Fr2PdH6 (Fm-3m), neutral hydrogen monovacancy, supercell of 36 atoms
functional: r2SCAN+D3(BJ)
remark: doubtful: differences from other cells or methods may come from unequal k-meshes, smearings or other settings
largest atomic spin magnetic moment: 0.189 μ_B

In2Ga2P3As (Amm2), titanium atom occupying an indium lattice site, 1 of 8 replaced
functional: r²SCAN
total spin magnetic moment of the cell: 1 μ_B
largest atomic spin magnetic moment: 0.793 μ_B

Ti6GaC (11-20) (R-3), t_film = 11.6 Å
functional: HSE06
WF: 3.5 eV

Ga7AlSe6S2 (P3m1), neutral gallium monovacancy (site 4 of 7), supercell of 48 atoms
functional: mBEEF
calculated largest gap near E_F: 0.585 eV
calculated HOMO-LUMO gap: 0.000 eV

ScTi4Rh5 (P4/mmm), neutral titanium monovacancy (14-fold site), supercell of 40 atoms
functional: HSE06
density of states within about 0.4 eV of the Fermi energy: 0.644 states/eV per atom

Sr2MgBi2 (110) (Cmc2_1), t_film = 18.8 Å
functional: HSE06
CBM depth below vacuum: 2.4 eV

AcFBrI (R3m), freestanding sheet, thickness 1 layer
functional: LDA (VWN)
harmonic mean of the directional hole effective masses: 0.666 m0

K3NaCu2P2 (Pm)
functional: HSE06
calculated largest gap near E_F: 1.688 eV
calculated HOMO-LUMO gap: 1.688 eV